First-principles data

TPSS predicts that trigonal C2 Si1 Ta1 (space group P3m1, No. 156) (P3m1 atomic arrangement with 12% mixed pairs) (remark: doubtful: it includes the strain energy of another functional's geometry) has a relative energy E_rel (reference: P63mc ordering) of -134.1 meV atom⁻¹.
r2SCAN+rVV10 predicts that hexagonal S1 Se1 W1 (space group P-6m2, No. 187) (P-6m2 atomic arrangement with 30% mixed pairs) (remark: doubtful: it includes the strain energy of another functional's geometry) has a relative energy E_rel (reference: P63mc ordering) of 5.633 meV atom⁻¹.
GGA-PBEsol predicts that trigonal ordered Sn₀.₅Si₀.₅C (space group P3m1, No. 156) (P3m1 atomic arrangement with 12% mixed pairs) (remark: doubtful: it includes the strain energy of another functional's geometry) has a relative energy E_rel (reference: P63mc ordering) of 27.62 meV atom⁻¹.
GFN1-xTB (tight binding) gives trigonal As2 Ga3 P1 (space group P3m1, No. 156) (P3m1 atomic arrangement with 17% mixed pairs) a relative energy E_rel (reference: P63mc ordering) of 2.546 meV atom⁻¹.
GGA-PBEsol gives In3PAs2 (space group P3m1) (P3m1 order with 33% unlike pairs) a relative energy E_rel (reference: P63mc ordering) of -0.079 meV atom⁻¹.
GGA-PBEsol predicts that trigonal C2 Pb1 Si1 (space group P3m1, No. 156) (P3m1 atomic arrangement with 12% mixed pairs) (remark: doubtful: it includes the strain energy of another functional's geometry) has a relative energy E_rel (reference: P63mc ordering) of 39.53 meV atom⁻¹.
GGA-PBE gives trigonal Al1 Ga2 N3 (space group P3m1, No. 156) (P3m1 atomic arrangement with 33% mixed pairs) (remark: doubtful: it includes the strain energy of another functional's geometry) a relative energy E_rel (reference: P63mc ordering) of -0.059 meV atom⁻¹.
r2SCAN meta-GGA gives trigonal C2 Si1 Ti1 (space group P3m1, No. 156) (P3m1 atomic arrangement with 25% mixed pairs) (remark: doubtful: it includes the strain energy of another functional's geometry) a relative energy E_rel (reference: P63mc ordering) of -33.45 meV atom⁻¹.
rev-vdW-DF2 gives trigonal C2 Si1 W1 (space group P3m1, No. 156) (P3m1 atomic arrangement with 25% mixed pairs) (remark: doubtful: it includes the strain energy of another functional's geometry) a relative energy E_rel (reference: P63mc ordering) of -99.09 meV atom⁻¹.
MACE-MPA-0+D3(BJ) (machine-learned potential) gives trigonal Mg1 O3 Zn2 (space group P3m1, No. 156) (P3m1 atomic arrangement with 17% mixed pairs) a relative energy E_rel (reference: P63mc ordering) of 0.508 meV atom⁻¹.
MS2 gives trigonal As1 Br1 W1 (space group P-3m1, No. 164) (remark: doubtful: it includes the strain energy of another functional's geometry) a relative energy E_rel (reference: P63mc ordering) of 23.13 meV atom⁻¹.
PBE+D3(BJ) predicts that trigonal S1 Se1 Ta1 (space group P-3m1, No. 164) (P-3m1 atomic arrangement with 10% mixed pairs) has a relative energy E_rel (reference: P63mc ordering) of 3.146 meV atom⁻¹.
GGA-PBE gives trigonal C2 In1 Nb1 (space group P3m1, No. 156) (P3m1 atomic arrangement with 38% mixed pairs) (remark: doubtful: it includes the strain energy of another functional's geometry) a relative energy E_rel (reference: P63mc ordering) of 46.99 meV atom⁻¹.
GGA-PBE predicts that ZrSiC2 (space group P3m1) (P3m1 order with 12% unlike pairs) has a relative energy E_rel (reference: P63mc ordering) of -94.08 meV atom⁻¹.
Stillinger-Weber (force field) gives trigonal ordered ZnS₀.₅Se₀.₅ (space group P3m1, No. 156) (P3m1 atomic arrangement with 38% mixed pairs) a relative energy E_rel (reference: P63mc ordering) of -1.104 meV atom⁻¹.
GGA-PBE gives trigonal Al1 C1 Cr1 Ti1 (space group P-3m1, No. 164) (P3m1 atomic arrangement with 17% mixed pairs) (remark: doubtful: it includes the strain energy of another functional's geometry) a relative energy E_rel (reference: P63mc ordering) of 31.81 meV atom⁻¹.